{"compound": "Th3Au4Sn4", "space_group": "I-42m", "method": "r²SCAN", "density ρ [g cm⁻³]": 10.32, "energy above the convex hull of competing phases [meV atom⁻¹]": 135, "cohesive energy E_c [eV atom⁻¹]": 4.63}
{"compound": "Mg9Zn8Mn8O25", "space_group": "I4/mmm", "system": "ion: H, by: interstitial, directions: 3", "method": "r2SCAN (on a learned potential's structures, which DFT didn't relax again where its forces were small, with any size correction from that potential's own relaxations)", "3D percolation barrier for interstitial H migration [eV]": 0.57}
{"compound": "PdBiSb", "space_group": "P2_13", "method": "r²SCAN", "net magnetic moment μ [μB per atom]": 0.00}
{"compound": "π-SnSe", "space_group": "P2_13", "system": "point defect H_i", "method": "the study of a defect (r2SCAN+rVV10, against HSE06's band edges)", "E_form (mid-gap Fermi level, growth conditions favoring the defect) [eV]": 1.53}
{"compound": "Ge9O17", "space_group": "P2_1", "method": "r²SCAN", "average volume per atom [Å³ per atom]": 9.8}
{"compound": "MnCoSi2", "space_group": "P2_1", "system": "point defect H_i", "method": "r²SCAN", "binding energy of a single interstitial H atom [eV]": -0.60, "excess volume of the cell with one added H atom over the pristine cell [Å^3]": 1.5, "change in total magnetization of the cell upon insertion of one H atom [μB]": -1.04, "net moment loss −ΔM on addition of one H atom [μB]": 1.04}
{"compound": "BeAlGeN3", "space_group": "Cmc2_1", "method": "r²SCAN", "net magnetic moment μ [μB per atom]": 0.00}
{"compound": "Ta3C", "space_group": "P6_3/mmc", "system": "(20-23) surface", "method": "r²SCAN", "surface energy γ [J/m²]": 2.71}
{"compound": "CdAl2SiAs4", "space_group": "I-42m", "system": "point defect H_i", "method": "r2SCAN+rVV10, against HSE06's band edges", "donor ionization energy ΔE_D from the conduction band edge [eV]": 0.98, "acceptor level above the VBM [eV]": 1.12, "depth ΔE of the deepest defect level from the closer of E_c and E_v [eV]": 0.98, "formation energy of H_i⁺ at the VBM [eV]": 0.80}
{"compound": "Mg2ZnTe3", "space_group": "Pnnm", "method": "HSE06", "calculated band gap [eV]": 2.81}
{"compound": "Ra3Mo2O9", "space_group": "R-3c", "method": "r2SCAN+U", "net magnetic moment μ [μB per atom]": 0.00}
{"compound": "B2AsP", "space_group": "Pca2_1", "method": "the study of doping limits (r2SCAN, against HSE06's band edges)", "E_C − E_F at the n-type doping limit [eV]": -0.08, "p-type doping limit above the VBM [eV]": -1.03}
{"compound": "GeSi2", "space_group": "Imma", "method": "r²SCAN", "energy above the convex hull of competing phases [meV atom⁻¹]": 7}
{"compound": "Hg3TeS2", "space_group": "Cc", "method": "HSEsol", "calculated smallest direct gap [eV]": 0.06, "density ρ [g cm⁻³]": 7.92, "energy above the convex hull of competing phases [meV atom⁻¹]": 20}
{"compound": "ilmenite-type CdSnO3", "method": "r²SCAN", "calculated band gap [eV]": 1.80, "experiment": "band gap 3.07 eV (ilmenite)"}
{"compound": "(NH4)3KSn4F12", "space_group": "P1", "system": "(100) surface", "method": "r²SCAN", "surface energy γ [J/m²]": 0.16}
{"compound": "Sr3Nb2O7", "space_group": "I4/mmm", "system": "(100) surface", "method": "r2SCAN+rVV10", "surface energy γ [J/m²]": 1.35}
{"compound": "Sr2Ca3V3O13", "space_group": "P63/m", "system": "(0001) surface", "method": "r²SCAN", "E_ad (intact CH4, r2SCAN) [eV]": -0.18}
{"compound": "La2GdHfO5N", "space_group": "Cmc2_1", "method": "r²SCAN", "ΔE_f [eV atom⁻¹]": -3.34}
{"compound": "TlZn2Cl5", "space_group": "Fd-3m", "method": "r2SCAN+rVV10", "ΔE_f [eV atom⁻¹]": -1.38}
{"compound": "Pt5Hg4Bi4", "space_group": "R-3m", "method": "r²SCAN", "B_0 [GPa]": 88}
{"compound": "Bi15CuTi15MoO56", "space_group": "P1", "method": "r²SCAN", "density ρ [g cm⁻³]": 7.19, "energy above the convex hull of competing phases [meV atom⁻¹]": 22, "cohesive energy E_c [eV atom⁻¹]": 5.47}
{"compound": "ScRuB2", "space_group": "Pnma", "system": "no spin", "method": "r²SCAN", "average volume per atom [Å³ per atom]": 11.2}
{"compound": "CuHgBe2GaTe5", "space_group": "P21", "method": "r2SCAN+rVV10", "density ρ [g cm⁻³]": 6.25, "energy above the convex hull of competing phases [meV atom⁻¹]": 26, "cohesive energy E_c [eV atom⁻¹]": 3.12}
{"compound": "SrSc2O4", "space_group": "Cmcm", "method": "r²SCAN", "average volume per atom [Å³ per atom]": 12.6}
{"compound": "olivine-type Mg2SnS4", "system": "(100) surface", "method": "r²SCAN", "surface energy γ [J/m²]": 0.45}
{"compound": "In4SiTe4", "space_group": "Pa-3", "method": "r2SCAN+rVV10", "B_0 [GPa]": 29}
{"compound": "RbLiO", "space_group": "I4_1/acd", "method": "HSE06", "calculated smallest direct gap [eV]": 3.74, "calculated band gap in the presence of spin-orbit coupling [eV]": 3.73, "density ρ [g cm⁻³]": 3.61, "energy above the convex hull of competing phases [meV atom⁻¹]": -3}
{"compound": "Hf12C8Sb9", "space_group": "R-3m", "method": "r²SCAN", "density ρ [g cm⁻³]": 9.80, "energy above the convex hull of competing phases [meV atom⁻¹]": 69, "cohesive energy E_c [eV atom⁻¹]": 6.25, "total density of states (TDOS) at E_F [per eV per atom]": 0.45}
{"compound": "MgNiIr5CdB2", "space_group": "P2/m", "method": "r²SCAN", "ΔE_f [eV atom⁻¹]": -0.26}
{"compound": "SrMg3Pt2Ga2", "space_group": "P3m1", "method": "r²SCAN", "ΔE_f [eV atom⁻¹]": -0.67}
{"compound": "chalcopyrite CuAlSe2", "method": "r2SCAN+rVV10", "ΔE_f [eV atom⁻¹]": -0.74}